Simulation summary

Within HSE06+SOC, holes in BaMgF4 (Cmcm) (remark: The holes are so heavy that they may hop rather than move in bands, which the calculation assumes) is found to have a thermopower at 600 K for a doping level of 1e+18 cm⁻³ of 882 μV K⁻¹, a thermopower at 600 K for a doping level of 1e+19 cm⁻³ of 684 μV K⁻¹, a thermopower at 600 K for a doping level of 1e+20 cm⁻³ of 486 μV K⁻¹ and a thermopower at 600 K for a doping level of 1e+21 cm⁻³ of 292 μV K⁻¹.
Sr2GdO4 (Pbam) (at 300 K) was studied in r²SCAN, where its median mean free path of heat-carrying phonons equals 24 nm, its median group velocity of heat-carrying phonons equals 2.5 km/s and its median lifetime of heat-carrying phonons equals 8.8 ps.
GeMn2Se4 olivine (600 K) was studied in r²SCAN, where its frequency below which phonons contribute 50% of κ_L equals 37 cm-1 and its frequency below which phonons contribute 90% of κ_L equals 85 cm-1.
rhombohedral HfO6Sr4 (R-3c) was studied in r²SCAN, where its √⟨u_c²⟩ of Sr at 298 K equals 0.081 Å, its rms displacement of Sr perpendicular to c at 298 K equals 0.088 Å, its √⟨u_c²⟩ of Hf at 298 K equals 0.058 Å, its rms displacement of Hf perpendicular to c at 298 K equals 0.067 Å, its √⟨u_c²⟩ of O at 298 K equals 0.084 Å and its rms displacement of O perpendicular to c at 298 K equals 0.095 Å.
tetragonal Ag2MgS4Sn (I-4) was studied in r²SCAN, where its specific heat c at T = 300 K equals 0.377 J/(g K).
Electrons in tetragonal CdHg2MgSe4 (I-42m) was studied in HSE06+SOC, where its thermopower at 600 K for a doping level of 1e+18 cm⁻³ equals -295 μV K⁻¹ and its thermopower at 600 K for a doping level of 1e+19 cm⁻³ equals -126 μV K⁻¹.
triclinic C4CaCo3O12 (P1) was studied in r2SCAN+U and HSE06 (remark: signs depend on the cell's orientation), where its piezoelectric constant d31 equals -0.3 pC/N, its piezoelectric constant d32 equals 0.2 pC/N, its piezoelectric constant d33 equals -0.6 pC/N, its piezoelectric constant d34 equals 8.3 pC/N, its piezoelectric constant d35 equals -8.5 pC/N and its piezoelectric constant d36 equals -1.7 pC/N.
Holes in rhombohedral O24P6PbTi4 (R-3) was studied in r2SCAN+SOC (remark: The holes are so heavy that they may hop rather than move in bands, which the calculation assumes), where its thermopower at 300 K for a doping level of 1e+18 cm⁻³ equals 767 μV K⁻¹, its thermopower at 300 K for a doping level of 1e+19 cm⁻³ equals 569 μV K⁻¹, its thermopower at 300 K for a doping level of 1e+20 cm⁻³ equals 370 μV K⁻¹ and its thermopower at 300 K for a doping level of 1e+21 cm⁻³ equals 172 μV K⁻¹.